Within DFT (PBE), Ga6AlP7 in R3m (+2% uniaxial strain along [11-20]) is found to have a hole effective mass mh* harmonically averaged over directions of 0.217 mₑ, an E_strain of 3.178 meV per atom and a uniaxial stress σ (positive in tension) of 2.491 GPa.
AgInTcCl₆ in R3, no. 146 was studied in rVV10, where its volume per atom equals 23.8 Å³/atom.